diamond cubic Si in Fd-3m, Zn on Si's site, charge -1, spin 1/2, about Cs symmetry, nucleus: Si with 4 Si at 2.35 to 2.36 Å, 5.98 Å from the atom with the most spin by HSE06 -> net spin on the atom (in its Voronoi cell) 0.023 electrons, net s spin on the atom (in its PAW sphere) 0.001 electrons, net p spin on the atom (in its PAW sphere) 0.010 electrons, net d spin on the atom (in its PAW sphere) 0.001 electrons